| Crystal | Space group | System | Functional | Volume [Å³/atom] |
|---|---|---|---|---|
| In2GaN3 | P3m1 | -3% biaxial strain in the (0001) plane | GGA-PBEsol | 13.5 |
| HfVP | Pnma | - | GGA-PBE | 15.0 |